transition-state theory on r2SCAN+rVV10 run on amorphous SiO2 with 4.1 OH/nm², reaction O-H* + Ru(C6H6)(chd) → O-Ru(chd)(C6H6·H)* (Ru(C6H6)(chd) = (benzene)(1,3-cyclohexadiene)ruthenium), 1.45 nm² surface unit cell, gas-phase pressure of 10 Pa (remark: this method missed its lab check on sticking probabilities; a lower path may exist; one patch of a glass that a learned potential made; the slab has a lower form; with estimated vibrations) finished: base-10 logarithm of the Arrhenius A factor for reaction from the adsorbed precursor state in s⁻¹ at 250 °C = 12.5, log10(k/s⁻¹) from the adsorbed state at 250 °C = -4.1
transition-state theory on r2SCAN+rVV10 run on bare Ru(0001), reaction Ru(dmbd)(CO)3 → Ru(dmbd)(CO)2* + CO* (Ru(dmbd)(CO)3 = tricarbonyl(2,3-dimethylbutadiene)ruthenium) at a full inhibitor layer of aniline (bound by aniline → C6H6N* + ½ H2; 1.9 per nm²), 1.57 nm² cell, gas at 10 Pa (remark: not checked against measurements; from a constrained structure, not a true saddle; the rate leaves out the wait in a deeper state, so may be far too fast; the top may be a constrained point on the way into the layer; with estimated vibrations) finished: base-10 logarithm of the Arrhenius A factor for reaction from the adsorbed precursor state in s⁻¹ at 250 °C = 12.1, log10(k/s⁻¹) from the adsorbed state at 250 °C = 8.4